Simulation summary

| Compound | Space group | System | Method | Remark | Result |
|---|---|---|---|---|---|
| palladium nickel germanide PdNi2Ge2 | Pm, No. 6 | - | PET-OMat-S (machine-learned potential) | without LO-TO splitting | highest Γ-point phonon frequency 260 cm^-1 |
| Zr4AuSnC2 | P-6m2 | neutral C vacancy, 32-atom cell | r2SCAN | - | mean outward NN displacement Δr around the defect 0.076 Å; maximum displacement of a host atom from its unrelaxed position 0.097 Å |
| Ti3Pt intermetallic | Pm-3n, No. 223 | Re_Ti, 1 out of 24 | HSE06 | - | density of states N(E) averaged over approximately EF ± 0.4 eV 0.764 states/eV per atom |
| Hf5Ti3Zn2 | Amm2 | - | r2SCAN | - | density of states N(E) averaged over approximately EF ± 0.4 eV 1.034 states/eV per atom; Ti4Zn–Hf4Zn mixing energy (I4/mmm endmembers as reference) 23.60 meV/atom |
| Al4AsInP4 | R3m, No. 160 | In_Al^{×} (site 2 of 4), 40-atom supercell | r2SCAN | - | mean outward NN displacement Δr around the defect 0.129 Å; maximum displacement of a host atom from its unrelaxed position 0.153 Å |
| zirconium molybdenum silicide Zr3MoSi2 | Pmc2_1, No. 26 | Mn_Mo, 1 out of 4 | PBEsol+DMFT | - | largest lasting magnetic moment of any d shell in the paramagnetic regime 2.289 μB; largest unscreened (instantaneous) d-shell local moment 2.937 μB |
| barium palladium gallium arsenide Ba2Pd6GaAs | R-3m, No. 166 | Ga_i^{×}, 30-atom supercell | SOGGA | - | density of states N(E) averaged over approximately EF ± 0.4 eV 0.358 states/eV per atom |
| Ag4Cu intermetallic | Pmmm, No. 47 | (110) surface plane, 9.1 Å slab | r2SCAN | - | surface formation energy 0.99 J/m² |